Ir2Te3 in R-3c was studied in DFT-r2SCAN, where its absorption cross section per particle volume (C_abs/V) for a small sphere immersed in water, 400 to 700 nm equals 9.5 μm²/μm³ and its absorption cross section per particle volume (C_abs/V) for a small sphere immersed in water, 700 to 1350 nm equals 2.9 μm²/μm³.
Sc4CuGa3 in R-3m was studied in DFT-r2SCAN, where its absorption cross section per particle volume (C_abs/V) for a small sphere immersed in water, 400 to 700 nm equals 14 μm²/μm³ and its absorption cross section per particle volume (C_abs/V) for a small sphere immersed in water, 700 to 1350 nm equals 4.1 μm²/μm³.